| crystal | symmetry | case | functional | remark | result |
|---|---|---|---|---|---|
| orthorhombic Ge$_3$Si | Pmmn | neutral Si vacancy defect, silicon-rich, 32 atoms/cell | r2SCAN | - | defect formation enthalpy ΔH$_f$ 3.13 eV |
| LiBr | P42/mnm | S substituting for Br, 1 in 16 | BEEF-vdW | doubtful: it includes the strain energy of another functional's geometry | energy of substitution 2.71 eV |
| Cd3Hg2Te5 | Cm | neutral Cd-on-Hg antisite, 30-atom cell, from the pure elements | r²SCAN+D3(BJ)+SOC | doubtful: it includes the strain energy of another functional's geometry | defect formation enthalpy ΔH$_f$ -0.64 eV |
| monoclinic AgTeI | C2/m | (010) slab, film 6.3 angstroms in thickness | r2SCAN | - | calculated band-gap energy 0.00 eV |
| monoclinic LaZr$_2$CrN$_4$ | P2$_1$/m | neutral Cr vacancy defect, calculated in a cell of 32 atoms | PBEsol+DMFT | - | largest persistent d-electron local moment in the paramagnet 0.984 μ_B; maximum equal-time d-shell moment 2.101 μ_B |
| monoclinic Zn$_3$Mo$_2$O$_9$ | P2$_1$/m | substitutional Bi on the Zn site (site 2 of 3), 1 in every 6 substituted | SOGGA11 | - | total magnetization of the cell 1 μ_B |
| monoclinic Ge$_4$SSe$_3$ | P2$_1$ | substitutional Ga on the Ge site (site 4 of 4), 1 in every 16 substituted | r²SCAN+rVV10 | - | unit-cell parameter a 7.440 Å; unit-cell edge length b 4.561 Å; c lattice constant 11.40 Å; ⟨d⟩ from the doped site to its 3 NNs 2.569 Å; atomic volume change ΔΩ/Ω$_0$ -0.904 % |
| tetragonal MgBeSe$_2$ | I$\bar{4}$2d | (110) slab, film 6.0 angstroms in thickness | LDA | - | ionization potential 6.06 eV |
| BeTlCl3 | C2/m | (001) surface, 10.5 Å film | HSEsol | - | calculated minimum direct energy gap 5.323 eV |
| trigonal RbGeVCl$_6$ | P312 | (11$\bar{2}$0) slab, film 6.5 angstroms in thickness | r2SCAN | - | surface energy σ 0.04 J m⁻² |
| cubic TiV$_2$Ir | F$\bar{4}$3m | - | r2SCAN | - | DOS near E$_F$ (about ±0.4 eV) 0.824 states/eV per atom |
| tetragonal V$_4$W$_3$Mn | P4/mmm | neutral W vacancy defect (8-fold site), relative to the pure elements, supercell of 32 atoms | HSE06 | doubtful: it includes the strain energy of another functional's geometry | defect formation enthalpy ΔH$_f$ 4.23 eV |
| GeBi2Se4 | R-3m | - | RS-DDH | - | calculated largest gap near E$_F$ 0.681 eV; calculated highest occupied to lowest unoccupied eigenvalue gap 0.681 eV |
| orthorhombic W$_4$NbMoGe$_4$Si$_8$ | Amm2 | - | WC | - | DOS near E$_F$ (about ±0.4 eV) 0.237 states/eV per atom |
| NbMnIrAl | F-43m | - | r2SCAN | - | unit-cell parameter a 6.087 Å |
| trigonal Ca$_2$Pd$_6$As$_3$ | P31m | - | r²SCAN+SOC | - | DOS near E$_F$ (about ±0.4 eV) 0.319 states/eV per atom |
| orthorhombic GaAl$_5$Sb$_6$ | Pmm2 | - | r2SCAN | - | strong optical absorption onset E$_{onset}$ at 10 μm⁻¹ 2.158 eV; R at 589 nm 39.10 %; index of refraction n for 589 nm light 4.309; Im(ñ) at 589 nm 0.347; index of refraction n for 193 nm light 0.744; Im(ñ) at 193 nm 2.259 |
| tetragonal palladium(II) selenide (PdSe) | P4$_2$/m | - | r2SCAN | - | formation energy from the elements -0.40 eV per atom |
| monoclinic TaMo$_3$S$_4$Se$_4$ | Pm | 2D sheet, 2L | rVV10 | - | cleavage energy E$_{cl}$ 0.49 J m⁻² |
| YAuO2 | R-3m | neutral Au vacancy, 28-atom cell | r2SCAN | - | average outward breathing displacement of the defect's nearest neighbours 0.022 Å; maximum atomic displacement in the host lattice 0.125 Å |
| ScZnIn$_2$ | - | (001)-oriented slab, ~7 Å thick ({0001} of the parent hexagonal lattice), outermost In replaced by Hg | HISS+SOC | - | DOS near E$_F$ (about ±0.2 eV) 0.404 states/eV per atom |
| rhombohedral CaSb | R3m | (11$\bar{2}$0) slab, film 7.2 angstroms in thickness | HISS | - | calculated minimum direct energy gap 0.523 eV |
| rhombohedral La$_2$GeI$_2$ | R$\bar{3}$m | 2D sheet, 3L | LDA | - | electron affinity (EA) 4.87 eV |
| trigonal MgYNi$_2$Ga$_2$ | P$\bar{3}$m1 | (10$\bar{1}$0) slab, film 7.2 angstroms in thickness | SevenNet-l3i5 (machine-learned potential) | - | surface energy σ 1.05 J m⁻² |